When cubic Ir7 Sc4 Si6 (Im-3m, No. 229) is calculated with the bands' velocities (r2SCAN, with PBEsol's spin-orbit correction), the Drude plasma energy at the r2SCAN level, with any correction for the spin-orbit interaction is 2.46 eV. When Ti3Os2Zn (P-3m1) (spin-orbit: if heavy) is calculated with the bands' velocities (r2SCAN, with PBEsol's spin-orbit correction), the Drude plasma energy at the r2SCAN level, with any correction for the spin-orbit interaction is 2.25 eV. When tetragonal Au2 Nb1 Ta2 (I4/mmm, No. 139) is calculated with the bands' velocities (r2SCAN, with PBEsol's spin-orbit correction), the Drude plasma energy at the r2SCAN level, with any correction for the spin-orbit interaction is 4.03 eV. We ran the bands' velocities (r2SCAN, with PBEsol's spin-orbit correction) on HfTa2C3 (P-3m1) (spin-orbit: if heavy) and found that its Drude plasma energy at the r2SCAN level, with any correction for the spin-orbit interaction is 6.14 eV. We ran the bands' velocities (r2SCAN, with PBEsol's spin-orbit correction) on monoclinic In2 Na3 Sn1 (P21/m, No. 11) and found that its Drude plasma energy at the r2SCAN level, with any correction for the spin-orbit interaction is 3.04 eV. When hexagonal Cu1 Sb1 (P63/mmc, No. 194) is calculated with the bands' velocities (r2SCAN, with PBEsol's spin-orbit correction), the Drude plasma energy at the r2SCAN level, with any correction for the spin-orbit interaction is 7.33 eV. When hexagonal S1 Sb1 Sc2 (P63/mmc, No. 194) (spin-orbit: if heavy) is calculated with the bands' velocities (r2SCAN, with PBEsol's spin-orbit correction), the Drude plasma energy at the r2SCAN level, with any correction for the spin-orbit interaction is 3.37 eV. When Pt8In2As (P4/mmm) is calculated with the bands' velocities (r2SCAN, with PBEsol's spin-orbit correction), the Drude plasma energy at the r2SCAN level, with any correction for the spin-orbit interaction is 2.76 eV. When Ti2PbSi3 (Pmmn) is calculated with the bands' velocities (r2SCAN, with PBEsol's spin-orbit correction), the Drude plasma energy at the r2SCAN level, with any correction for the spin-orbit interaction is 2.39 eV. When monoclinic Ac2 Cu1 (C2/m, No. 12) is calculated with the bands' velocities (r2SCAN, with PBEsol's spin-orbit correction), the Drude plasma energy at the r2SCAN level, with any correction for the spin-orbit interaction is 2.73 eV. We ran the bands' velocities (r2SCAN, with PBEsol's spin-orbit correction) on hexagonal B1 Os1 (P-6m2, No. 187) and found that its Drude plasma energy at the r2SCAN level, with any correction for the spin-orbit interaction is 6.51 eV. When tetragonal Hf1 Se1 Si1 (P4/nmm, No. 129) is calculated with the bands' velocities (r2SCAN, with PBEsol's spin-orbit correction), the Drude plasma energy at the r2SCAN level, with any correction for the spin-orbit interaction is 3.00 eV. When Hf2ZrGaC (Cmcm) is calculated with the bands' velocities (r2SCAN, with PBEsol's spin-orbit correction), the Drude plasma energy at the r2SCAN level, with any correction for the spin-orbit interaction is 4.06 eV. We ran the bands' velocities (r2SCAN, with PBEsol's spin-orbit correction) on orthorhombic Hf2 In1 Nb1 (Cmcm, No. 63) (spin-orbit: if heavy) and found that its Drude plasma energy at the r2SCAN level, with any correction for the spin-orbit interaction is 2.72 eV. We ran the bands' velocities (r2SCAN, with PBEsol's spin-orbit correction) on rhombohedral Ca1 N2 Ta1 (R-3m, No. 166) and found that its Drude plasma energy at the r2SCAN level, with any correction for the spin-orbit interaction is 5.33 eV. We ran the bands' velocities (r2SCAN, with PBEsol's spin-orbit correction) on tetragonal Nb2 Si2 W1 (P4/mbm, No. 127) (spin-orbit: if heavy) and found that its Drude plasma energy at the r2SCAN level, with any correction for the spin-orbit interaction is 3.93 eV.